Simulation summary

At the mBEEF level, AlCdPd6 (P4/mmm) (remark: doubtful: the cell and its end members may not have kept one structure) shows a ΔH_mix relative to Pd3Cd (Pm-3m) and Pd3Al (Pm-3m) of 6.000 meV atom⁻¹.